First-principles data

crystal	theory	result
CoAl(110) on V2C(111) (ζ-Fe2N structure)	r2SCAN+rVV10	W_sep 3.44 J/m2; adhesion work (no more than twice the surface energy of the metal) 3.44 J/m2; contact angle θ 73.2 °; separation between the metal and substrate slabs 1.59 angstrom
PbTe(110) [Fm-3m] deposited on BaZnO2(10-10) [P3121]	r2SCAN+rVV10	W_sep 0.884 J/m2; shortest nearest-neighbor distance across the interface 2.33 angstrom; interface dipole potential step ΔV 0.637 eV
NiBr2(0001) [R-3m] deposited on SnO2(100) [P42/mnm]	r2SCAN+rVV10	W_sep 0.260 J/m2; shortest nearest-neighbor distance across the interface 3.21 angstrom; interface dipole potential step ΔV -0.290 eV
In(101)–Al-terminated 211 MAX-type Nb2AlC(0001) interface	r2SCAN+rVV10	W_sep 1.80 J/m2; adhesion work (no more than twice the surface energy of the metal) 1.03 J/m2; contact angle θ 0 °; separation between the metal and substrate slabs 2.56 angstrom
MgRh2O4(110) [Fd-3m] deposited on GeO2(110) [P42/mnm], fit 2	r2SCAN+rVV10	W_sep 2.13 J/m2; shortest nearest-neighbor distance across the interface 1.85 angstrom; interface dipole potential step ΔV -1.89 eV
PaAs2(001) [P4/nmm] deposited on BaMoO3(100) [Pm-3m]	r2SCAN+rVV10	W_sep 1.67 J/m2; shortest nearest-neighbor distance across the interface 2.52 angstrom; work function of PaAs2 minus that of BaMoO3 1.37 eV
I41/amd Mg2NF(001) on Fm-3m MgO(100)	r2SCAN+rVV10	W_sep 1.99 J/m2; shortest nearest-neighbor distance across the interface 2.05 angstrom; interface dipole potential step ΔV 0.179 eV
TiRu(100) [Pm-3m] deposited on TaN(100) [Fm-3m], fit 2	r2SCAN+rVV10	W_sep 3.16 J/m2; shortest nearest-neighbor distance across the interface 2.20 angstrom; work function of TiRu minus that of TaN 0.761 eV